Computed values

Ge5SSe2Te2 in I4mm
functional: rev-vdW-DF2
orientationally averaged effective hole mass (harmonic average): 0.096 m_e

Se2Si in Ibam, orthorhombic, at the lattice parameters of SiS2
functional: HSE06+D3(BJ)
calculated VBM–CBM gap: 2.20 eV
experiment: unstrained Se2Si (phase not stated): band gap = 2.4 eV

Ca3Hf2O7 in I4/mmm, tetragonal
functional: r²SCAN
orientationally averaged effective hole mass (harmonic average): 1.404 m_e

Al3BaSi in I4mm, tetragonal
functional: PET-MAD-S 1.6 (machine-learned potential)
remark: without LO-TO splitting
highest optical phonon frequency at Γ: 330 cm^-1

Mg2O4Si in Fd-3m, cubic, under biaxial strain of +1% in the (110) plane
functional: PBEsol+D3(BJ)
calculated VBM–CBM gap: 4.86 eV
experiment: unstrained Mg2O4Si (forsterite, Pnma): band gap = 8.4 eV (single crystal)

Bi2OSr4 in I4/mmm, tetragonal
functional: r2SCAN+rVV10
mean atomic volume: 31.2 Å3/atom

AuSc in P4/nmm, tetragonal
functional: r²SCAN
DOS near E_F (about ±0.4 eV): 0.880 states/eV per atom
maximum phonon frequency at Γ (simulation cell): 206.8 cm^-1

Hg3S2Te2Zn in Pmm2, orthorhombic, under biaxial strain of +2.4% in the (001) plane
functional: BEEF-vdW
mean atomic volume: 31.2 Å3/atom

MgNiSc in I4mm, tetragonal
functional: optPBE-vdW
remark: without LO-TO splitting
highest optical phonon frequency at Γ: 275 cm^-1

Mo3S3Se2Te in P3m1, trigonal, -0.8% [1-100] uniaxial strain
functional: PET-OMAD-S+D3(BJ) (machine-learned potential)
remark: without LO-TO splitting
highest optical phonon frequency at Γ: 444 cm^-1

Ga2NiV in P4/mmm, tetragonal
functional: PET-OMat-S (machine-learned potential)
mean atomic volume: 13.2 Å3/atom

C3Mg2 in C2/m, monoclinic, +1.2% [001] uniaxial strain
functional: HSE06+BSE
E_B of the lowest-lying direct exciton: 0.278 eV
lowest bright exciton energy: 2.659 eV
BSE refractive index at 589 nm: 2.875

Lu3MoO6 in R-3, rhombohedral, at the lattice parameters of Y3MoO6
functional: HSE
calculated VBM–CBM gap: 2.82 eV

BaPb3Pt in I4mm, tetragonal
functional: LDA
calculated VBM–CBM gap: 0.00 eV

CaSn2SrZn2 in P3m1, trigonal
functional: PET-OMAD-S (machine-learned potential)
mean atomic volume: 24.2 Å3/atom

Cu4NbPd in F-43m, cubic
functional: HSE
mean atomic volume: 13.1 Å3/atom

Li2RaGeSe4 in I-42m, +1.6% biaxial strain in the (001) plane
functional: r²SCAN
mean atomic volume: 27.4 Å3/atom

RuTi2 in P-3m1, trigonal
functional: LDA
calculated VBM–CBM gap: 0.00 eV

MoZn2Al in P4/mmm, +1.5% shear strain between [100] and [001]
functional: HISS
remark: without LO-TO splitting
highest optical phonon frequency at Γ: 340 cm^-1

MgSnNi2 in Fm-3m
functional: PBEsol+DMFT
maximum long-time d-shell magnetic moment in the paramagnetic phase: 0.054 Bohr magnetons
largest instantaneous d-shell moment m_inst: 0.892 Bohr magnetons
effective mass enhancement: 1.237

SeSr2Te in R-3m, rhombohedral
functional: LDA (VWN)
calculated E_g^dir: 2.241 eV

CdCl6V2 in C2/m, monoclinic
functional: r2SCAN+D3(BJ)
remark: not the ground state
E_form: -1.61 eV per atom

Nb3Se2Te4 in P3m1, trigonal, at p = 4 GPa
functional: HISS
calculated VBM–CBM gap: 0.00 eV

MgCu2S2 in P-3m1
functional: GGA-PBEsol
E_form: -0.66 eV per atom